rev-vdW-DF2 predicts that the bond-breaking step CH₃CH₂OH* → CH₃CHOH* + hydrogen adatom on iridium (111) with a preadsorbed PF₃ density of 2.9 nm⁻² (simulation cell of 1.03 nm² in the surface plane) has a C-H bond length in the transition state (breaking bond) of 1.63 Å, a magnitude of the TS imaginary frequency with the slab atoms held fixed of 722 1/cm, a net Bader charge of the adsorbate at the transition state of 0.21 e and a ZPE correction to the forward barrier of -0.18 eV.
rev-vdW-DF2 predicts that the reaction Me-amd* → CH3NC(CH3)NCH2* + H* on Ru(10-15) precovered with 23.6 B per nm² (1.35 nm² cell, Me-amd: N,N'-dimethylacetamidinate) (remark: the barrier may be far too high, as the path may not begin at the reactant's lowest pose; the surface itself rearranges; the search may have missed a lower arrangement of the layer; the barrier may be too low, as DFT didn't follow the whole path) has a C-H bond length in the transition state (breaking bond) of 1.68 Å, a magnitude of the TS imaginary frequency with the slab atoms held fixed of 590 1/cm, a net Bader charge of the adsorbate at the transition state of -0.58 e and a ZPE correction to the forward barrier of -0.16 eV.
rev-vdW-DF2 gives the reaction Rh(CH₂CHCH₂)(CO)₂* + O* → Rh(CH₂CHCH)(CO)₂* + OH* on Rh(111) precovered with 7.9 O per nm² (simulation cell of 1.01 nm² in the surface plane) (remark: the layer rearranges into a higher form than its reference, and a lower one may exist; the search may have missed a lower arrangement of the layer) a C-H bond length in the transition state (breaking bond) of 1.34 Å, a transition-state H–O distance for the bond being formed of 1.26 Å, a magnitude of the TS imaginary frequency with the slab atoms held fixed of 1300 1/cm, a net Bader charge of the adsorbate at the transition state of -0.35 e and a ZPE correction to the forward barrier of -0.16 eV.